Computed values

When diffusion of the pair of substitutional Mn and a vacancy on Si sites along the (110) twin boundary in MnP-type NiSi is calculated with DFT-r2SCAN (remark: not checked against measurements), the segregation energy from the same defect in bulk NiSi (negative if bound) is -1.31 eV.